DFT results

LAK predicts that β-nickel monoaluminide (structure optimized with r2SCAN) has an areal ballistic conductance for transport normal to the (001) plane of 0.979 ×10¹⁵ S/m², an areal ballistic conductance for transport normal to the (110) plane of 1.03 ×10¹⁵ S/m² and an areal ballistic conductance for transport normal to the (111) plane of 1.08 ×10¹⁵ S/m². PBEsol predicts that Sc₃MgRu₂ (P4/mmm, no. 123) (remark: not checked against measurements) has an areal ballistic conductance for transport normal to the (001) plane of 0.597 ×10¹⁵ S/m², an areal ballistic conductance for transport normal to the (100) plane of 0.536 ×10¹⁵ S/m², an areal ballistic conductance for transport normal to the (110) plane of 0.606 ×10¹⁵ S/m², an areal ballistic conductance for transport normal to the (101) plane of 0.585 ×10¹⁵ S/m², an areal ballistic conductance for transport normal to the (111) plane of 0.620 ×10¹⁵ S/m² and a ballistic conductance per area, mean over all planes of 0.628 ×10¹⁵ S/m². RPBE gives MgAg₂In (Fm3̄m, no. 225) (remark: not checked against measurements; the lattice has imaginary phonons at 295 K in one or more functionals) an areal ballistic conductance for transport normal to the (001) plane of 0.601 ×10¹⁵ S/m², an areal ballistic conductance for transport normal to the (110) plane of 0.587 ×10¹⁵ S/m², an areal ballistic conductance for transport normal to the (111) plane of 0.608 ×10¹⁵ S/m² and a ballistic conductance per area, mean over all planes of 0.597 ×10¹⁵ S/m². TASK gives scandium monogermanide (Cmcm, no. 63) (remark: not checked against measurements) an areal ballistic conductance for transport normal to the (111) plane of 0.556 ×10¹⁵ S/m² and a ballistic conductance per area, mean over all planes of 0.467 ×10¹⁵ S/m². PBEsol predicts that L12 ZrIr₃ (structure optimized with r2SCAN) has an areal ballistic conductance for transport normal to the (001) plane of 0.958 ×10¹⁵ S/m², an areal ballistic conductance for transport normal to the (110) plane of 0.931 ×10¹⁵ S/m² and an areal ballistic conductance for transport normal to the (111) plane of 0.939 ×10¹⁵ S/m². r²SCAN predicts that Al₃Ir (P6₃/mmc, no. 194) (structure optimized with r2SCAN) has an areal ballistic conductance for transport normal to the (0001) plane of 0.338 ×10¹⁵ S/m², an areal ballistic conductance for transport normal to the (101̄0) plane of 0.235 ×10¹⁵ S/m², an areal ballistic conductance for transport normal to the (112̄0) plane of 0.237 ×10¹⁵ S/m² and an areal ballistic conductance for transport normal to the (101̄1) plane of 0.257 ×10¹⁵ S/m². HSE06 gives AlB2-type tantalum diboride (remark: not checked against measurements) an areal ballistic conductance for transport normal to the (0001) plane of 1.32 ×10¹⁵ S/m², an areal ballistic conductance for transport normal to the (101̄0) plane of 1.29 ×10¹⁵ S/m², an areal ballistic conductance for transport normal to the (112̄0) plane of 1.31 ×10¹⁵ S/m², an areal ballistic conductance for transport normal to the (101̄1) plane of 1.30 ×10¹⁵ S/m² and a ballistic conductance per area, mean over all planes of 1.30 ×10¹⁵ S/m². r2SCAN + spin-orbit coupling gives D019 Al₃Y (structure optimized with r2SCAN) an areal ballistic conductance for transport normal to the (0001) plane of 0.565 ×10¹⁵ S/m², an areal ballistic conductance for transport normal to the (101̄0) plane of 0.308 ×10¹⁵ S/m², an areal ballistic conductance for transport normal to the (112̄0) plane of 0.317 ×10¹⁵ S/m² and an areal ballistic conductance for transport normal to the (101̄1) plane of 0.485 ×10¹⁵ S/m². LAK gives C49 hafnium disilicide (Cmcm, no. 63) (remark: not checked against measurements) an areal ballistic conductance for transport normal to the (001) plane of 0.424 ×10¹⁵ S/m², an areal ballistic conductance for transport normal to the (100) plane of 0.367 ×10¹⁵ S/m², an areal ballistic conductance for transport normal to the (010) plane of 0.224 ×10¹⁵ S/m², an areal ballistic conductance for transport normal to the (110) plane of 0.362 ×10¹⁵ S/m², an areal ballistic conductance for transport normal to the (101) plane of 0.391 ×10¹⁵ S/m² and an areal ballistic conductance for transport normal to the (011) plane of 0.416 ×10¹⁵ S/m². LAK predicts that CsCl-type PdCu (remark: not checked against measurements) has an areal ballistic conductance for transport normal to the (001) plane of 0.743 ×10¹⁵ S/m², an areal ballistic conductance for transport normal to the (110) plane of 0.640 ×10¹⁵ S/m², an areal ballistic conductance for transport normal to the (111) plane of 0.673 ×10¹⁵ S/m² and a ballistic conductance per area, mean over all planes of 0.681 ×10¹⁵ S/m². HSE06 predicts that ZrRhGa (P6̄2m, no. 189) (structure optimized with r2SCAN) has an areal ballistic conductance for transport normal to the (0001) plane of 0.565 ×10¹⁵ S/m², an areal ballistic conductance for transport normal to the (101̄0) plane of 0.301 ×10¹⁵ S/m², an areal ballistic conductance for transport normal to the (112̄0) plane of 0.303 ×10¹⁵ S/m² and an areal ballistic conductance for transport normal to the (101̄1) plane of 0.528 ×10¹⁵ S/m². LAK predicts that CsCl-type MgHg (structure optimized with r2SCAN) has an areal ballistic conductance for transport normal to the (001) plane of 0.890 ×10¹⁵ S/m², an areal ballistic conductance for transport normal to the (110) plane of 0.947 ×10¹⁵ S/m² and an areal ballistic conductance for transport normal to the (111) plane of 0.988 ×10¹⁵ S/m². HSE06 predicts that Zr5NiSb3 (P63/mcm) (r2SCAN structure) has an areal ballistic conductance for transport normal to the (0001) plane of 0.584 ×10¹⁵ S/m², an areal ballistic conductance for transport normal to the (101̄0) plane of 0.262 ×10¹⁵ S/m², an areal ballistic conductance for transport normal to the (112̄0) plane of 0.264 ×10¹⁵ S/m² and an areal ballistic conductance for transport normal to the (101̄1) plane of 0.497 ×10¹⁵ S/m². r2SCAN + spin-orbit coupling gives LiRhIn₂ (Fm3̄m, no. 225) (remark: not checked against measurements) an areal ballistic conductance for transport normal to the (001) plane of 0.792 ×10¹⁵ S/m², an areal ballistic conductance for transport normal to the (110) plane of 0.762 ×10¹⁵ S/m², an areal ballistic conductance for transport normal to the (111) plane of 0.795 ×10¹⁵ S/m² and a ballistic conductance per area, mean over all planes of 0.782 ×10¹⁵ S/m². r²SCAN predicts that CaPdCd₂ (Pnma, no. 62) (relaxed using the r2SCAN functional, c the shortest axis and b the longest) has an areal ballistic conductance for transport normal to the (111) plane of 0.452 ×10¹⁵ S/m². LAK gives L21 Cu₂ZrAl (structure optimized with r2SCAN) an areal ballistic conductance for transport normal to the (001) plane of 0.558 ×10¹⁵ S/m², an areal ballistic conductance for transport normal to the (110) plane of 0.598 ×10¹⁵ S/m² and an areal ballistic conductance for transport normal to the (111) plane of 0.636 ×10¹⁵ S/m².